{"compound": "non-crystalline In–Ga–Zn oxide with [In]:[Ga]:[Zn] = 2:1:3", "system": "O atom (of those within 4 Å) whose 1s level changes most at an O vacancy (charge +2)", "method": "LAK ΔSCF on r²SCAN geometries", "remark": "not checked against measurements; a learned potential made the glass; some sites include a lasting rearrangement of the glass", "scatter (1σ) of the core-level O 1s binding-energy shift (over 8 sites) [eV]": 0.49}
{"compound": "non-crystalline In–Ga–Zn oxide with [In]:[Ga]:[Zn] = 1:3:6", "system": "hydroxyl's O at interstitial H (charge -1; with two electrons trapped on metals)", "method": "r²SCAN ΔSCF", "remark": "a learned potential made the glass; some sites may ionize in a larger cell; some sites include a lasting rearrangement of the glass; most sites are probably less stable than at charge +1", "scatter (1σ) of the core-level O 1s binding-energy shift (over 16 sites) [eV]": 0.59}
{"compound": "non-crystalline In–Ga–Zn oxide with [In]:[Ga]:[Zn] = 5:1:6", "system": "O atom (of those within 4 Å) whose 1s level changes most at interstitial H (charge -1)", "method": "HSE06 ΔSCF on r²SCAN geometries", "remark": "not checked against measurements; a learned potential made the glass; some sites include a lasting rearrangement of the glass; most sites probably have a lower form", "scatter (1σ) of the core-level O 1s binding-energy shift (over 16 sites) [eV]": 0.41}
{"compound": "low-density a-InGaZnO₄ model with ρ = 5.24 g·cm⁻³", "system": "hydroxyl's O at an O vacancy holding two H (charge +2)", "method": "r²SCAN ΔSCF", "remark": "a learned potential made the glass; some sites include a lasting rearrangement of the glass", "scatter (1σ) of the core-level O 1s binding-energy shift (over 8 sites) [eV]": 0.52}
{"compound": "non-crystalline In–Ga–Zn oxide with [In]:[Ga]:[Zn] = 3:1:2", "system": "O atom (of those within 4 Å) whose 1s level changes most at an O vacancy holding one H (charge +1)", "method": "HSE06 ΔSCF on r²SCAN geometries", "remark": "not checked against measurements; a learned potential made the glass; some sites aren't minima in HSE06; some sites include a lasting rearrangement of the glass", "scatter (1σ) of the core-level O 1s binding-energy shift (over 19 sites) [eV]": 0.42}
{"compound": "amorphous In-Ga-Zn oxide (In:Ga:Zn = 4:2:3)", "system": "O atom (of those within 4 Å) whose 1s level changes most at an O vacancy holding one H (charge -1; with two electrons trapped on metals)", "method": "HSE06 ΔSCF on r²SCAN geometries", "remark": "not checked against measurements; a learned potential made the glass; most sites may ionize in a larger cell; some sites include a lasting rearrangement of the glass; most sites are probably less stable than at charge +1", "scatter (1σ) of the core-level O 1s binding-energy shift (over 15 sites) [eV]": 0.57}
{"compound": "non-crystalline In–Ga–Zn oxide with [In]:[Ga]:[Zn] = 5:1:3", "system": "O atom (of those within 4 Å) whose 1s level changes most at interstitial H (charge -1)", "method": "LAK ΔSCF on r²SCAN geometries", "remark": "not checked against measurements; a learned potential made the glass; some sites include a lasting rearrangement of the glass; most sites probably have a lower form", "scatter (1σ) of the core-level O 1s binding-energy shift (over 16 sites) [eV]": 0.37}
{"compound": "a-GaZnO (Ga:Zn = 5:1)", "system": "O atom (of those within 4 Å) whose 1s level changes most at an O vacancy (charge +2)", "method": "LAK ΔSCF on r²SCAN geometries", "remark": "not checked against measurements; a learned potential made the glass; some sites include a lasting rearrangement of the glass", "scatter (1σ) of the core-level O 1s binding-energy shift (over 7 sites) [eV]": 0.59}
{"compound": "non-crystalline In–Ga–Zn oxide with [In]:[Ga]:[Zn] = 2:3:1", "system": "hydroxyl's O at interstitial H (charge -1; with two electrons trapped on metals)", "method": "r²SCAN ΔSCF", "remark": "a learned potential made the glass; some sites may ionize in a larger cell; some sites include a lasting rearrangement of the glass; most sites are probably less stable than at charge +1", "scatter (1σ) of the core-level O 1s binding-energy shift (over 8 sites) [eV]": 0.36}
{"compound": "amorphous In-Ga-Zn oxide (In:Ga:Zn = 1:4:1)", "system": "hydroxyl's O at interstitial H (charge +1)", "method": "LAK ΔSCF on r²SCAN geometries", "remark": "a learned potential made the glass; some sites include a lasting rearrangement of the glass", "scatter (1σ) of the core-level O 1s binding-energy shift (over 8 sites) [eV]": 0.41}
{"compound": "a-InGaO (In:Ga = 1:1)", "system": "O atom (of those within 4 Å) whose 1s level changes most at an O vacancy holding one H (charge -1; with two electrons trapped on metals)", "method": "LAK ΔSCF on r²SCAN geometries", "remark": "not checked against measurements; a learned potential made the glass; some sites may ionize in a larger cell; most sites are probably less stable than at charge +1", "scatter (1σ) of the core-level O 1s binding-energy shift (over 10 sites) [eV]": 0.29}
{"compound": "a-InZnO (In:Zn = 1:3)", "system": "O atom (of those within 4 Å) whose 1s level changes most at an O vacancy (charge +2)", "method": "LAK ΔSCF on r²SCAN geometries", "remark": "not checked against measurements; a learned potential made the glass; some sites include a lasting rearrangement of the glass", "scatter (1σ) of the core-level O 1s binding-energy shift (over 16 sites) [eV]": 0.40}